Q: What does HISS give for an O vacancy with added 2 F near the interface of amorphous HfO2 on amorphous In3GaZn2O8 (6.4 Å into the amorphous In3GaZn2O8 from interface 1) (remark: one site in one model; shallow levels aren't counted)?
A: The stable charge across the gap of amorphous In3GaZn2O8 is 0.00 e.

Q: What does r²SCAN give for an O vacancy with added H near the interface of amorphous Al2O3 on amorphous In3GaZn2O8 (6.7 Å into the amorphous In3GaZn2O8 from interface 2) (remark: one site in one model; shallow levels aren't counted; the passivant doesn't stay bonded at the defect; includes a wider rearrangement of the stack)?
A: The stable charge across the gap of amorphous In3GaZn2O8 is 3 e.